Computed values

- acac* + NH3* → Hacac* + NH2* on Ir(211), Hacac: acetylacetone (enol), acac: acetylacetonate: r2SCAN+rVV10//rev-vdW-DF2 (remark: not checked against measurements) reaction energy (each species adsorbed separately) -0.05 eV
- CH3N(CH3)CH2CN(CH)CH3* → CH3N(CH2)CH2CN(CH)CH3* + H* on Al/Co-terminated CoAl(110): r2SCAN+rVV10//rev-vdW-DF2 (remark: not checked against measurements; the slab's lower magnetic state isn't used) reaction energy (each species adsorbed separately) -0.55 eV
- reaction Mo((CH3)3CNH)(NH3)* → Mo((CH3)3CN)(NH3)* + H* on Mo/N-terminated β-Mo2N(001): optB88-vdW//rev-vdW-DF2 (remark: this method puts whole depositions too far uphill) reaction energy (each species adsorbed separately) -0.13 eV
- HfAl2O5 with an amorphous structure, reaction Al-O + NH3 → Al-NH2 + H-O of one molecule with one Al-O bond, at one 1.83 Å bond picked for a low transition state and for a low product, with the attacked Al bonded to 4 O, and the leaving O to 2 Al and 1 Hf at angles of 109° and 132° to the bond: r2SCAN on r2SCAN+rVV10 geometries (remark: the same calculation in r2SCAN+rVV10 missed its lab check on reaction energies; a learned potential made the glass; other bonds change too; the search is unsure in glasses with a metal) reaction energy (from the free gas and the empty glass, negative if favourable) 0.21 eV
- reaction Al(dmap)I2* → AlI2* + dmap* on Al-terminated θ-CuAl2(001), dmap: 1-dimethylamino-2-propoxide: RPBE//rev-vdW-DF2 (remark: this method puts whole depositions too far uphill) reaction energy (each species adsorbed separately) 0.12 eV
- conversion of surface-bound Al(CH3)3Cl and MoCl3 into surface-bound Al(CH3)2Cl and Mo(CH3)Cl3 on Mo(110): rev-vdW-DF2 (remark: this method puts whole depositions too far uphill; a pose with a barely broken bond is lower; a bond is so stretched that an adsorbate may be little more than its pieces) reaction energy (each species adsorbed separately) -1.51 eV
- mono-F-terminated Si(100)-(2×1) (one F bonded to each dimer atom), etch step (*Ge)2SiF2 + F2(g) → (*Ge)SiF3 + *GeF (F2 breaking the Si-Ge back bond; once the site has reacted with 1 F2; Ge in place of three of the site's Si neighbours), 1.18 nm² cell: r2SCAN+rVV10 (remark: not checked against measurements) reaction energy (from the separated reactants to the product, at the best site found) -7.23 eV
- step in which adsorbed CH2CN and adsorbed O react to give adsorbed CHCN and adsorbed OH on W(110): RPBE//rev-vdW-DF2 (remark: not checked against measurements) reaction energy (each species adsorbed separately) 1.16 eV
- clean (0001) facet of Ru, reaction Hf(NMe2)4 → Hf(NMe2)3* + NMe2* (Hf(NMe2)4 = tetrakis(dimethylamido)hafnium) at a full inhibitor layer of acetylacetone (enol) (bound by Hacac → C5H7O2* + ½ H2; 2.5 per nm²), 1.57 nm² cell: rev-vdW-DF2//r2SCAN+rVV10 (remark: not checked against measurements; other bonds change too; the inhibitors move aside, over an unknown barrier) reaction energy (from the separated reactants to the adsorbed products) -0.95 eV
- amorphous HfO2 with 6.7 OH per nm², reaction O-H* + ZrCl4 → O-ZrCl3* + HCl, 1.19 nm² cell: r2SCAN+rVV10 (remark: not checked against measurements; includes a surface proton's move; one patch of a glass that a learned potential made) reaction energy (from the separated reactants to the adsorbed products) -1.82 eV, reaction energy (from the separated reactants to the separated products) -1.50 eV, desorption energy of the gaseous product 0.32 eV
- reaction Co(iPr-amd)2* + O* → Co(iPr-amd)* + CH3CH(CH3)NC(CH3)(O)NCH(CH3)CH3* on Co(0001), iPr-amd: N,N'-diisopropylacetamidinate: r2SCAN+rVV10//rev-vdW-DF2 (remark: this method puts whole depositions too far uphill) reaction energy (each species adsorbed separately) 0.36 eV
- compacted amorphous SiO2, reaction Si-O + HF → Si-F + H-O of one molecule with one Si-O bond, at one 1.63 Å bond picked as typical, with the attacked Si bonded to 4 O, and the leaving O to 2 Si at an angle of 148° to the bond: r2SCAN on r2SCAN+rVV10 geometries (remark: the same calculation in r2SCAN+rVV10 missed its lab check on reaction energies; the glass is a bond-switching model) reaction energy (from the free gas and the empty glass, negative if favourable) 0.48 eV
- the reaction Al(CH3CH(CH2)CH3)2(acac)* → Al(CH3CH(CH2)CH3)(acac)* + CH3CH(CH2)CH3* on Al/Ir-terminated IrAl(110), acac: acetylacetonate: optB88-vdW//rev-vdW-DF2 (remark: this method puts whole depositions too far uphill) reaction energy (each species adsorbed separately) -0.92 eV
- the reaction C2* → 2 C* on Al-terminated Al3Ti(110): r2SCAN+rVV10//rev-vdW-DF2 (remark: not checked against measurements) reaction energy (each species adsorbed separately) 0.65 eV
- hydrogenated amorphous silicon (a-Si:H) containing 10% hydrogen (H12Si108 supercell), reaction Si-Si + HF → Si-F + H-Si of one molecule with one Si-Si bond, mean over 2 typical bonds: PBE0-D3(BJ) on r2SCAN+rVV10 geometries (remark: the same calculation in r2SCAN+rVV10 missed its lab check on reaction energies; a learned potential made the glass; some cells of the glass have a lower form; many such bonds gave no path) reaction energy (from the free gas and the empty glass, negative if favourable) -0.03 eV
- bare TiN(111), ending in Ti, etch step XeF2(g) → F (on 3 Ti) + XeF (near the surface, with no covalent bond to it) (XeF2 breaking its Xe-F bond), 0.93 nm² cell: rev-vdW-DF2//r2SCAN+rVV10 (remark: not checked against measurements; its electronic state is in doubt; r2SCAN+rVV10's magnetism here may be an artefact) reaction energy (from the separated reactants to the product) -5.26 eV